* Ru [P63/mmc], Ni-O pair (Ni on Ru's site and interstitial O), 96-site supercell: r2SCAN (remark: not checked against measurements) binding energy (of the most stable configuration found, positive if they attract) 0.745 eV
* 3C-SiC [F-43m, cubic], Mg_Si, spin-polarized, total moment 2 μB at charge state 0 and 1 μB at charge state -1: DD-r2SCAN (remark: such values missed their lab check) vertical emission energy if radiative (electron capture at charge 0) 1.29 eV, vertical photoionization energy (electron release from charge -1) 1.98 eV, vertical emission energy if radiative (hole capture at charge -1) 0.62 eV, vertical photoionization energy (hole release from charge 0) 1.31 eV
* fluorinated monoclinic ZrO2(-111) surface at a F coverage of 18.0 nm⁻², reaction Zr(SCH3)* + F* + CH3SH(g) → Zr(SCH3)2* + HF(g) at a top Zr atom (originally bonded to 6 F; already out on the surface, 6.4 Å from its lattice site), rebuilt surface, 1.33 nm² simulation cell: RPBE//r2SCAN+rVV10 (remark: not checked against measurements; a state may be metastable; includes a rearrangement of the surface; the surface has many rebuilt forms, and lower ones may exist; the surface is metastable, as it has a lower form) reaction energy of the ligand's uptake 0.45 eV
* the aqueous cleavage of the Hf-O bond of Hf(OH)F2-OHf(OH)3 (a cluster model of HfO2) by acid hydrolysis with H3O⁺, 3 further explicit waters, etchant at 1 mol/L, hydrolysis: ωB97M-V/SMD//B3LYP-D4 (remark: this method missed its lab check; the metal has fewer neighbors than in many solids, so may react far more easily than its film; the metal may hold too few waters; ωB97M-V's barriers on metals are below measured ones; forms with a further bridge, which can be much lower, were left out) Gibbs energy barrier at 25 °C (largest rise from the reactants or any minimum reached first) 69.7 kJ/mol, log10 of the Eyring rate per bond in s⁻¹ (25 °C, 1 mol/L of etchant) 0.6
* InP [F-43m], ordered alloy with As on 1 of 8 P sites, neutral In8P7As cell of symmetry F-43m, in shear on (111) along [11-2], other stresses relaxed: HSE06 on r2SCAN geometries (remark: on a coarse k-mesh that may miss the band edges) band gap (from the highest filled to the lowest empty level, so zero if the guest adds carriers, at r2SCAN's highest stress) 0.02 eV
* Al on Ge's site in free-standing monolayer GeSe (puckered): r2SCAN+rVV10 + spin-orbit coupling (remark: such values missed their lab check) transition level above valence band (+1/0) 0.37 eV, transition level below conduction band (+1/0) 1.20 eV, transition level relative to the vacuum level (+1/0) -4.60 eV, transition level above valence band (0/-1) 1.08 eV, transition level below conduction band (0/-1) 0.49 eV, transition level relative to the vacuum level (0/-1) -3.89 eV
* zincblende Zn0.67Mg0.33O with 4.17% of the anion sites occupied by Se, fully relaxed Zn32Mg16O46Se2 supercell, one special quasi-random structure: r2SCAN+rVV10 volume per cation site 24.07 Å³
* β-Ga2O3 [C2/m, monoclinic], Si_Ga-Ca_Ga, net charge +1, electron spin 1/2, host Ga sites with 4 bonds to O averaging 1.84 Å and 6 averaging 2.00 Å, symmetry close to C1: HSE06 net spin on all the Ca atoms 0.00 electrons, net spin on all the Ga atoms -0.01 electrons, net spin on all the O atoms 1.02 electrons, net spin on all the Si atoms 0.00 electrons
* amorphous Ta2O5 with a surface OH concentration of 4.7 × 10¹⁴ cm⁻², etch step *Ta + *OH + HI(g) → *Ta-I + H2O(g) (HI turning OH into H2O), before the step the site Ta has bonds to O of 1.86, 1.90, 1.93, 1.97, 2.16 and 2.17 Å, 1.27 nm² slab cell: RPBE//r2SCAN+rVV10 (remark: not checked against measurements; one patch of a glass that a learned potential made; the surface is metastable, as it has a lower form) adsorption energy before reaction (negative if bound) 0.07 eV, reaction energy (from the separated reactants to the separated products) -0.19 eV, reaction energy (from the separated reactants to the separated products, at the best site found) -0.37 eV, reaction energy (from the separated reactants to the adsorbed products, before desorption) -0.05 eV
* an SnS-type monolayer of GeTe, in a form with no polar shift, on the polar form's lattice: LDA (remark: not checked against measurements; the gap closes, so it's sensitive to the k-mesh) energy relative to the polar form 11.94 meV per 4-atom cell
* tetragonal (P42/nmc) ZrO2 with Ca on 6.25% of the cation sites and compensating vacancies on 3.12% of the O sites, clamped to the polar phase's (001) plane at 0% biaxial strain, in its own lowest orientation, one quasi-random Zr30Ca2O62 cell: r2SCAN+rVV10 (remark: the tetragonal cell is distorted, and is tetragonal only on average) density 5.791 g/cm³, effective polar phonon frequency 254 cm-1
* the aqueous cleavage of the Si-Ge bond of Si(GeH3)3-GeH3 (a cluster model of SiGe) by HF2⁻ with NH4⁺, 3 further explicit waters, etchant at 1 mol/L, its parts already together, direct path with no adduct: ωB97M-V/SMD//B3LYP-D4 (remark: this method missed its lab check; ωB97M-V's barriers for Ge and SiGe are far above those from measured etch rates) Gibbs energy barrier at 25 °C (largest rise from the reactants or any minimum reached first) 108.9 kJ/mol, log10 of the Eyring rate per bond in s⁻¹ (25 °C, 1 mol/L of preassociated etchant) -6.3
* near-interface V_O–H complex for SiO2 on strain-relaxed Si0.25Ge0.75(001), 0.0 Å from interface 1 on the amorphous SiO2 side: r2SCAN (remark: one site in one model; one charge is only metastable; the same calculation in HSE06 missed its lab check) transition level above valence band of Si0.25Ge0.75 (0/-1) -0.13 eV
* beta-Si3N4, O_N-Hf_Si, ground-state structure at each charge state q: r2SCAN (remark: not checked against measurements) relaxation volume (charge +1, Fermi level at the valence band top) 10.3 Å³, relaxation volume (charge +1, Fermi level at the conduction band bottom) 12.6 Å³, slope of the formation energy with tensile biaxial strain in the (001) plane (charge +1, Fermi level at the valence band top) -234 meV/%, slope of the formation energy with tensile strain under uniaxial stress along [100] (charge +1, Fermi level at the valence band top, minimum over orientations) -149 meV/%, slope of the formation energy with tensile strain under uniaxial stress along [100] (charge +1, Fermi level at the valence band top, maximum over orientations) -4 meV/%
* ScCl2⁺ + tBu + 2 e⁻ dissociative-ionization channel of e⁻ + Sc(tBu)Cl2 in the gas phase: r2SCAN-D4//ωB97X-D3(BJ) (remark: not checked against measurements) thermochemical threshold energy at 0 K 9.47 eV
* α-cristobalite SiO2(101) with 4.9 single silanols per nm², band of the antisymmetric C-H stretch of CH3 bonded to N (the lower in wavenumber of 2 such; 5 modes per cell) at the reacting site after the step Zr-O-H* + Hf(NMe2)4 → Zr-O-Hf(NMe2)3* + HNMe2 (earlier: ZrCl4 binds at O-H and loses Cl as HCl, then H2O replaces the grafted group's Cl with OH, releasing HCl (three times)), 1.6 nm² cell: r2SCAN+rVV10 (remark: such values missed their lab check in r2SCAN+rVV10; the product may have lower forms) harmonic wavenumber (intensity-weighted mean) 2977 cm-1, anharmonic wavenumber (Morse estimate) 2844 cm-1, harmonic wavenumber with D in place of H 2205 cm-1